Computed values

Formula, Symmetry, Case, Theory, Calculated VBM–CBM gap [eV], experimental value
La₄PdO₈, Cmmm, -, evGW0@r2SCAN, 3.4, -
Al₂Se₃, Pna2₁, -, SCAN, 1.5, "Al2Se3 (defect wurtzite, P63mc): band gap = 3.1 eV (300 K)"
RuO₄, C2/c, -2% biaxial strain in the (001) plane, HSE06+D3, 3.8, -
Pb3Zn2Te5, Cm, -, vdW-DF2, 0.3, -
GaSbO₄, C2/m, +2.25% shear strain between [010] and [001], DFT (PBEsol), 1.3, -
ScGa₂, Cmcm, -, LAK, 0.0, -
Si8Ge3C3Sn2, Pm, at 4.5 GPa, PBEsol+D3, 0.0, -
Mg₂Hf₂Pt₄SbAs₃, C2, "-2.4% biaxial strain in the (001) plane, other dimensions held", DFT (PBEsol), 0.0, -
Ca₃Sn₂O₇, I4/mmm, -, hybrid DFT (HSE06), 4.1, -
C17H10FN3O2, P-1, at 1.5 GPa, GW (G₀W₀@r2SCAN), 3.9, -
C₆H₁₂N₂PdS₄, P-1, -1% biaxial strain in the (100) plane, DSH, 4.9, -
LiLa2AuO2S2, P-4m2, -, RS-DDH, 2.6, -
Ag5PdAl, P1, -, hybrid DFT (HSE06), 0.0, -
NiGe2, Fm-3m, -, LDA (VWN), 0.0, -
In₆N₄PAs, P3m1, at 6 GPa, OFR2, 0.0, -
IrNi₅, Cmmm, on the lattice of CoNi5, PBEsol+DMFT, 0.0, -